Calculations on tetragonal TiNaRb2OF5 (space group No. 107) with DFT-PBEsol yield a mean electronic relative permittivity of 2.422, a long-wavelength refractive index (mean over directions) of 1.556 and a birefringence (extraordinary less ordinary index) of 0.046. Calculations on monoclinic KHBr2 (space group No. 15) with r2SCAN+D3(BJ)-ATM yield a mean electronic relative permittivity of 2.572 and a long-wavelength refractive index (mean over directions) of 1.604. With DFT (LDA), we obtain for tetragonal HfSiS4 (space group No. 141) a mean electronic relative permittivity of 8.756, a long-wavelength refractive index (mean over directions) of 2.959 and a birefringence (extraordinary less ordinary index) of 0.240. Calculations on hexagonal tin zinc selenide SnZnSe2 (space group No. 186) with DFT (r2SCAN) (remark: doubtful) yield a mean electronic relative permittivity of 7.790 and a long-wavelength refractive index (mean over directions) of 2.791.